HSE06 gives Pd incorporated on the Co sublattice (11-fold site) in Co<sub>3</sub>Zn<sub>2</sub>Ge<sub>2</sub> in R-3m, no. 166 (1 out of 12) an energy of substitution of -1.32 eV.
HSE06 predicts that Au substituting for Ir in Y2IrRh in Fm-3m (1 in 8) has an energy of substitution of 0.34 eV.
PBEsol predicts that Cd substituting for Li in LiBa2CuP2 in P-6m2 (1 in 4) has an energy of substitution of 0.72 eV.
LDA gives Ag substituting for Cu in LaYPdCu in F-43m (1 in 8) (remark: doubtful: it includes the strain energy of another functional's geometry) an energy of substitution of -0.23 eV.
rev-vdW-DF2 predicts that Na incorporated on the Ta sublattice in γ′-TaCo<sub>3</sub> (1 out of 8) (remark: doubtful: it includes the strain energy of another functional's geometry) has an energy of substitution of 4.77 eV.
HSE06 gives Bi incorporated on the Si sublattice (site 3 of 3) in Nb<sub>5</sub>Si<sub>3</sub> in Fmmm, no. 69 (1 out of 12) an energy of substitution of 4.48 eV.
PBEsol predicts that Ge incorporated on the Si sublattice (site 1 of 2) in Ba<sub>2</sub>NiSi<sub>3</sub> in P-62m, no. 189 (1 out of 18) has an energy of substitution of -0.08 eV.
HSE06 predicts that Ti substituting for Zr in Zr2Pd9Ga in P4/mmm (1 in 4) has an energy of substitution of 0.99 eV.
r²SCAN predicts that Y incorporated on the La sublattice in KLaS<sub>2</sub> in R-3m, no. 166 (1 out of 7) has an energy of substitution of 0.13 eV.
revTPSS predicts that In incorporated on the Si sublattice in K<sub>2</sub>SiP<sub>2</sub> in Ibam, no. 72 (1 out of 6) (remark: doubtful: it includes the strain energy of another functional's geometry) has an energy of substitution of 1.44 eV.
r²SCAN predicts that Hf incorporated on the Y sublattice in YSc<sub>2</sub> in P-3m1, no. 164 (1 out of 9) has an energy of substitution of 0.16 eV.
HSE06 gives Bi incorporated on the Si sublattice in LiGaSi<sub>2</sub>O<sub>6</sub> in C2/c, no. 15 (1 out of 8) an energy of substitution of 8.13 eV.
HSE06 gives Pt incorporated on the Ge sublattice in hexagonal GeSb<sub>4</sub>Te<sub>7</sub> (1 out of 4) (remark: doubtful: it includes the strain energy of another functional's geometry) an energy of substitution of 0.34 eV.
r²SCAN predicts that Si incorporated on the Bi sublattice in tetragonal zircon BiVO<sub>4</sub> in I4<sub>1</sub>/amd, no. 141 (1 out of 6) has an energy of substitution of -0.66 eV.
r²SCAN predicts that Sb substituting for Te (site 1 of 2) in Cd6SSe3Te2 in Pm (1 in 8) has an energy of substitution of 1.72 eV.
BEEF-vdW predicts that Ag substituting for Zn in Sc4ZrZn in P4/mmm (1 in 4) has an energy of substitution of 0.43 eV.
r²SCAN predicts that La substituting for Sr (6-fold site) in Sr3Ga2As4 in C2/c (1 in 12) has an energy of substitution of 0.37 eV.
PBEsol gives S incorporated on the As sublattice in K<sub>2</sub>Ca<sub>2</sub>PAs in P4mm, no. 99 (1 out of 4) an energy of substitution of -0.71 eV.
PBEsol predicts that S substituting for N in Ta4Al2CN in P-3m1 (1 in 4) has an energy of substitution of 2.80 eV.
HSE06 predicts that Mo incorporated on the Zn sublattice in Ti<sub>2</sub>ZnN MAX phase (1 out of 8) has an energy of substitution of 1.34 eV.
SOGGA gives Mo incorporated on the vanadium sublattice in L10 VRh (1 out of 16) (remark: doubtful: it includes the strain energy of another functional's geometry) an energy of substitution of 0.40 eV.
r²SCAN+D3(BJ) predicts that Cl incorporated on the S sublattice (site 3 of 3) in Hg<sub>6</sub>S<sub>5</sub>Te in C2, no. 5 (1 out of 15) (remark: doubtful) has an energy of substitution of 0.40 eV.
MACE-MPA-0 (machine-learned potential) gives Ge incorporated on the In sublattice (site 2 of 4) in InGaN<sub>2</sub> in Cm, no. 8 (1 out of 8) an energy of substitution of -0.10 eV.
r²SCAN gives Ni incorporated on the Al sublattice in BaSrPdAl in R3m, no. 160 (1 out of 7) an energy of substitution of 0.83 eV.
r²SCAN-L predicts that Ru incorporated on the Si sublattice in Zr<sub>2</sub>Si in I4/mcm, no. 140 (1 out of 8) (remark: doubtful: it includes the strain energy of another functional's geometry) has an energy of substitution of 1.67 eV.
r²SCAN+SOC predicts that Pb incorporated on the Sb sublattice in Ti<sub>2</sub>Ni<sub>9</sub>Sb in P4/mmm, no. 123 (1 out of 4) (remark: doubtful: it includes the strain energy of another functional's geometry) has an energy of substitution of 1.04 eV.
PBEsol predicts that Ru incorporated on the Ir sublattice in MgIrZn<sub>2</sub> in I4/mmm, no. 139 (1 out of 9) has an energy of substitution of 0.82 eV.
PET-OMat-S (machine-learned potential) predicts that Mo incorporated on the Fe sublattice (next to 8 Co and 4 Ni) in Fe<sub>2</sub>Co<sub>3</sub>Ni<sub>3</sub> in P-4m2, no. 115 (1 out of 8) has an energy of substitution of 0.36 eV.
PBEsol predicts that B incorporated on the C sublattice in TaC in I4/mmm, no. 139 (-1.6% biaxial strain in the (001) plane, 1/16 doping) (remark: doubtful) has an energy of substitution of 0.26 eV.
PET-OMAD-S (machine-learned potential) predicts that Pb incorporated on the Ge sublattice (next to 1 Al and 3 Ge) in AlGeP in P3m1, no. 156 (1 out of 8) has an energy of substitution of 1.12 eV.
SevenNet-l3i5 (machine-learned potential) predicts that Fe incorporated on the Cu sublattice (site 1 of 2) in AgCu<sub>6</sub>In in P-6m2, no. 187 (1 out of 18) has an energy of substitution of 0.59 eV.
r²SCAN+rVV10+SOC gives Sb incorporated on the Si sublattice in Sc<sub>2</sub>AlSi<sub>2</sub> in C2/m, no. 12 (1 out of 12) (remark: doubtful: it includes the strain energy of another functional's geometry) an energy of substitution of 0.65 eV.